Calculated properties

gaseous Ni(CO)3(CNMe), name: tricarbonyl(methyl isocyanide)nickel by PBE0-D3(BJ)//ωB97X-D3(BJ) (remark: not checked against measurements) → VDE (anion optimizes to a loose complex of fragments) 1.72 eV
gaseous Co(acac)(CO), name: (acetylacetonato)(carbonyl)cobalt by B2GP-PLYP-D3(BJ)//ωB97X-D3(BJ) (remark: not checked against measurements; spin-contaminated) → first VDE of the corresponding monoanion 0.76 eV